Simulation summary

LAK + Landauer transport predicts that the bcc Mo Σ13(431)[-111] symmetric tilt GB with S solute (at interstitial sites, 3.95 atoms nm⁻² of solute) (remark: the same calculation in r2SCAN missed its lab check on pure metals' clean boundaries; may not be converged) has a solute-induced increase in specific grain boundary resistance of 0.176 fΩ m², an AR of 1.04 fΩ m², a mean electron reflectance of 54.1 % and a Landauer conductance divided by cross-sectional area of 0.5213 ×10¹⁵ S/m².